Calculated properties

An In atom (bonded to 5 O; to 6 O without the defect; 2.44 Å from the defect) at an O vacancy holding one H (charge +1; as H on metal; the missing O was bonded to 3 In and 1 Ga; nearest metals Ga at 1.9 Å, In at 2.2 Å, In at 2.4 Å, In at 2.6 Å and Zn at 3.3 Å) in amorphous InGaZnO4 of low density (5.53 g/cm³) was studied in LAK on r2SCAN geometries (remark: such values missed their lab check, which had only other elements; a learned potential made the glass; includes a lasting rearrangement of the glass), where its C_Q(¹¹⁵In) equals -224 MHz.
Within r²SCAN, an In atom (bonded to 6 O; 3.57 Å from the defect) at an O vacancy holding two H (charge 0; as two H on metals; the missing O was bonded to 2 In and 2 Zn; nearest metals Zn at 1.9 Å, In at 2.2 Å, Zn at 2.5 Å, In at 2.5 Å and Zn at 3.0 Å) in a-In–Ga–Zn–O with cation ratio In:Ga:Zn = 3:1:1 (remark: such values missed their lab check, which had only other elements; a learned potential made the glass) is found to have a C_Q(¹¹⁵In) of -251 MHz and an asymmetry parameter η of the electric field gradient tensor of 0.33.
Within r²SCAN, an In atom (neighbours O at 2.15, 2.16, 2.16, 2.28 and 2.35 Å; H at 1.93 Å; nearest metal Ga at 3.14 Å; 1.93 Å from the defect) at an O vacancy holding two H (charge +2; as one H on metal and a hydroxyl; the missing O was bonded to 4 In; nearest metals In at 2.1 Å, In at 2.3 Å, In at 2.6 Å, In at 2.6 Å and In at 3.3 Å) in a-In–Ga–Zn–O with cation ratio In:Ga:Zn = 4:2:3 (remark: such values missed their lab check, which had only other elements; a learned potential made the glass) is found to have a C_Q(¹¹⁵In) of 195 MHz and an asymmetry parameter η of the electric field gradient tensor of 0.87.
An In atom (bonded to 6 O at 2.13 to 2.18 Å) in a-In2O3 (defect-free, quenched sample 1) was studied in r²SCAN (remark: such values missed their lab check, which had only other elements; a learned potential made the glass), where its C_Q(¹¹⁵In) equals -113 MHz and its asymmetry parameter η of the electric field gradient tensor equals 0.65.
Within HSE06 on r2SCAN geometries, an In atom (with a share of the trapped electrons; neighbours O at 2.16, 2.22, 2.31 and 2.41 Å; nearest metal In at 3.19 Å; 1.85 Å from the defect) at an O vacancy (charge 0; the missing O was bonded to 3 In; nearest metals In at 1.9 Å, In at 2.0 Å, In at 2.3 Å, In at 3.5 Å and In at 3.8 Å) in a-In–Ga–Zn–O with cation ratio In:Ga:Zn = 10:1:1 (remark: such values missed their lab check, which had only other elements; a learned potential made the glass; it may ionize in a larger cell; the sign means little, as η is near 1) is found to have a C_Q(¹¹⁵In) of 112 MHz and an asymmetry parameter η of the electric field gradient tensor of 0.94.